We ran r2SCAN on the lithium self-interstitial (Li_i) in LiInSe2 (lithium indium diselenide) [R-3m, no. 166] and found that its binding energy of an extra lithium atom to the host lattice is 0.59 eV, its insertion voltage for a single Li atom is 0.59 V, its lattice volume expansion due to a single lithium interstitial is 20.2 Å^3 and its change in total magnetic moment of the cell on adding one Li atom is 0.00 Bohr magnetons.

When the lithium self-interstitial (Li_i) in K2Li3InS4 (potassium lithium indium sulfide) [P4_222, no. 93] is calculated with PBEsol, the binding energy of an extra lithium atom to the host lattice is -0.64 eV and the insertion voltage for a single Li atom is -0.64 V.